{"formula": "ZrHfBr4Cl4", "sg": "No. 3", "xc": "LDA", "remark": "doubtful: it includes the strain energy of another functional's geometry", "energy of mixing from HfZrCl8 and HfZrBr8 in the P2 structure [meV/atom]": -6.846}
{"formula": "HfZrBr7Cl", "sg": "P1", "xc": "optB88-vdW", "energy of mixing from HfZrCl8 and HfZrBr8 in the P2 structure [meV/atom]": 1.080}